DFT results

Compound	System	Method	Remark	Vacuum level offset between the modified and unmodified surfaces (modified minus unmodified), referenced to the bulk-like region of the slab [eV]
(0001)-oriented AlN with NH<sub>2</sub> (θ = 0.75) and NH<sub>3</sub> (θ = 0.25) on separate top Al atoms, after F-for-NH<sub>2</sub> substitution at an areal density of 3.0 × 10¹⁴ cm⁻²	1.00 nm² cell	rev-vdW-DF2//r2SCAN+rVV10	the polar slab has an unscreened field	0.48
Cl-adsorbed Si(100) (θ = 6.8 Cl/nm², clean starting surface: p(2×2), buckled dimers)	1.18 nm² cell	RPBE//r2SCAN+rVV10	r2SCAN+rVV10 missed its lab check on level shifts	0.68
surface obtained from bare monoclinic ZrO<sub>2</sub>(-111) by removing 6.8 O per nm² and filling the vacated sites with S	1.33 nm² cell	RPBE//r2SCAN+rVV10	-	1.51
Br-substituted α-Al<sub>2</sub>O<sub>3</sub>(0001) (initially bare, 5.1 O replaced per nm², 2 Br per replaced O)	1.37 nm² cell	HSE06//r2SCAN+rVV10	a rebuilt layer, which a real surface needn't reach	3.28
reconstructed, F-bearing fluorinated monoclinic HfO<sub>2</sub>(-111) after substitution of F for O (0.8 O sites per nm², 2 F per site)	1.31 nm² cell	HSE06//r2SCAN+rVV10	a rebuilt layer, which a real surface needn't reach	0.46
InGaZnO<sub>4</sub> (amorphous, initially bare) after 2-for-1 substitution of F for O at 3.4 O sites per square nanometer	1.16 nm² cell	HSE06//r2SCAN+rVV10	a rebuilt layer, which a real surface needn't reach; one patch of a glass that a learned potential made	0.87
α-cristobalite SiO2(101) with 4.9 F per nm², after adsorbing 4.9 HF per nm²	1.63 nm² cell	RPBE//r2SCAN+rVV10	a rebuilt layer, which a real surface needn't reach	-0.41
2×1-reconstructed Si<sub>0.5</sub>Ge<sub>0.5</sub>(100) surface, one H per dimer atom, after 4.9 H per square nanometre are replaced by Br	1.23 nm² cell	RPBE//r2SCAN+rVV10	one random arrangement of the alloy; r2SCAN+rVV10 missed its lab check on level shifts	0.79